Formula	Symmetry	System	Method	Remark	Result
Ca<sub>2</sub>Pd<sub>4</sub>AgSb<sub>3</sub>	P-4m2	-	DFT-r2SCAN	doubtful	electronic density of states near the Fermi level (within about 0.2 eV) 0.397 states/eV per atom
Ag<sub>5</sub>Pd<sub>3</sub>	P2/m	on the lattice of Ag5Cu3	AM05	-	electronic density of states near the Fermi level (within about 0.2 eV) 0.382 states/eV per atom
MgTaRh<sub>2</sub>	Fm-3m	-	LAK	-	electronic density of states near the Fermi level (within about 0.2 eV) 0.720 states/eV per atom; mean magnitude of the group velocity on the Fermi surface 3.326 10⁵ m/s
VTiSi<sub>4</sub>	F222	-1.5% biaxial strain in the (001) plane	DFT-PBEsol	-	electronic density of states near the Fermi level (within about 0.2 eV) 0.337 states/eV per atom; E<sub>strain</sub> 7.323 meV atom⁻¹; average in-plane normal stress (+ tensile, − compressive) -6.178 GPa
Ti<sub>2</sub>Ru	P-3m1	-	DFT-PBEsol	-	electronic density of states near the Fermi level (within about 0.2 eV) 1.051 states/eV per atom; spin polarization near the Fermi level -1.90 %; Voigt–Reuss–Hill shear modulus 62.41 GPa; Young's modulus E in the Hill approximation 168.0 GPa; C<sub>11</sub> 262.6 GPa; C<sub>12</sub> 144.1 GPa
Co<sub>3</sub>AgAl<sub>4</sub>	P3m1	-	rVV10	-	electronic density of states near the Fermi level (within about 0.2 eV) 0.835 states/eV per atom; spin polarization near the Fermi level -39.71 %; Voigt–Reuss–Hill shear modulus 37.39 GPa; Young's modulus E in the Hill approximation 101.3 GPa; C<sub>11</sub> 169.5 GPa; C<sub>12</sub> 108.0 GPa
Sc<sub>4</sub>RuCo<sub>2</sub>Zn	R-3m	-	DFT-HSE06	-	electronic density of states near the Fermi level (within about 0.2 eV) 0.414 states/eV per atom
SrCaIrRh<sub>3</sub>	R3m	+3% biaxial strain in the (11-20) plane	DFT-PBEsol	-	electronic density of states near the Fermi level (within about 0.2 eV) 1.142 states/eV per atom; E<sub>strain</sub> 21.78 meV atom⁻¹; average in-plane normal stress (+ tensile, − compressive) 5.978 GPa
Sn<sub>4</sub>CGe<sub>3</sub>	P3m1	+3.6% shear strain between [0001] and [1-100]	HISS	-	electronic density of states near the Fermi level (within about 0.2 eV) 0.077 states/eV per atom; E<sub>strain</sub> 3.685 meV atom⁻¹; τ 1.327 GPa
AlSn	P-6m2	-	DFT-r2SCAN	-	electronic density of states near the Fermi level (within about 0.2 eV) 0.511 states/eV per atom
TaW<sub>3</sub>Cu<sub>2</sub>	Cmmm	+3% uniaxial strain along [010], other dimensions held	DFT-PBEsol	-	electronic density of states near the Fermi level (within about 0.2 eV) 0.705 states/eV per atom; E<sub>strain</sub> 14.60 meV atom⁻¹; uniaxial stress (tension positive) 10.42 GPa
Sc<sub>4</sub>AsS<sub>4</sub>	C2/m	+1.5% uniaxial strain along [100]	DFT-HSE06	-	electronic density of states near the Fermi level (within about 0.2 eV) 0.220 states/eV per atom
TiMo	Pmmn	-	DFT-r2SCAN	-	electronic density of states near the Fermi level (within about 0.2 eV) 0.896 states/eV per atom; Voigt–Reuss–Hill shear modulus 71.95 GPa; Young's modulus E in the Hill approximation 189.8 GPa; Poisson's ratio (Voigt–Reuss–Hill average) 0.319; isotropic aggregate V<sub>P</sub> 6.042 km/s; shear sound speed (polycrystalline) 3.114 km/s
Ni<sub>5</sub>In<sub>2</sub>Bi	I4/mmm	-	DFT-HSE06	-	electronic density of states near the Fermi level (within about 0.2 eV) 0.351 states/eV per atom
Sc<sub>3</sub>As<sub>2</sub>Se	P-3m1	+1.5% uniaxial strain along [11-20]	DFT (LDA)	-	electronic density of states near the Fermi level (within about 0.2 eV) 0.285 states/eV per atom; E<sub>strain</sub> 1.741 meV atom⁻¹; uniaxial stress (tension positive) 2.011 GPa
Au2NiSn	R3m	+5.4% shear strain between [1-100] and [0001]	DFT (LDA)	-	electronic density of states near the Fermi level (within about 0.2 eV) 0.550 states/eV per atom; mean magnitude of the group velocity on the Fermi surface 6.085 10⁵ m/s